| Formula | System | Method | ⟨d(C–host)⟩ for the bonds of C in the top atomic layer [angstrom] | ⟨d(C–host)⟩ for C in atomic layer 2 [angstrom] | Average bond length between C in the third atomic layer and its host neighbors [angstrom] | Average bond length between C and its host neighbors in the fourth atomic layer [angstrom] | Average C–host bond length for C in the sixth atomic layer [angstrom] |
|---|---|---|---|---|---|---|---|
| clean GaAs(110) surface under −3.0% in-plane strain | neutral C atom on As's site, 1.27 nm² cell | r2SCAN+rVV10 | 1.96 | 2.00 | 2.01 | 2.01 | 2.01 |